Crystal & System & Method & Remark & Result \\
\hline
bare α-Al2O3(0001) & surface Al atom (bonded to 3 O, and to C of the adsorbate; 0.7 Å above the adsorbate-free surface's top heavy atom) beside reacted SiHMe3 (split into C2H7Si (on Al and O) and CH3 (on Al)), coverage 0.73 per nm² & r2SCAN ΔSCF on r2SCAN+rVV10 geometries & its lab check passed, but had no case like this; its calibration, in a metal, may not carry over; other products may be lower & Al 2p3/2 core-electron binding energy (CEBE) from the adsorbate-free substrate's vacuum level on a scale anchored to one measured line 77.99 eV \\
bare Mo(110) & Al atom (in C4H10AlO; bonded to O and C, and to 2 Mo of the surface) of reacted AlMe2(OiPr) (split into C4H10AlO (on Mo) and CH3 (on Mo)), coverage 0.89 per nm² & PBEsol ΔSCF on r2SCAN+rVV10 geometries & its lab check passed, but had no case like this; its calibration, in a metal, may not carry over; other products may be lower & Al 2p3/2 XPS peak position on a Fermi-referenced binding-energy scale calibrated with one measured line 72.60 eV \\
clean (110) surface of RuAl & surface Al atom (bonded to 6 Ru and 4 Al, and to O of the adsorbate; level with the adsorbate-free surface's top heavy atom) beside intact adsorbed acetylacetone (enol), at a coverage of 1.00/nm² & RPBE ΔSCF on r2SCAN+rVV10 geometries & its lab check passed, but had no case like this; its calibration, in a metal, may not carry over & Al 2p3/2 XPS peak position on a Fermi-referenced binding-energy scale calibrated with one measured line 72.33 eV \\
clean (110) surface of NiAl & surface Al atom (bonded to 6 Ni and 3 Al, and to N of the adsorbate; 0.2 Å above the adsorbate-free surface's top heavy atom) beside intact adsorbed SiH2(NMe2)2, at a coverage of 1.08/nm² & r2SCAN ΔSCF on r2SCAN+rVV10 geometries & its lab check passed, but had no case like this; its calibration, in a metal, may not carry over & Al 2p3/2 XPS peak position on a Fermi-referenced binding-energy scale calibrated with one measured line 72.84 eV \\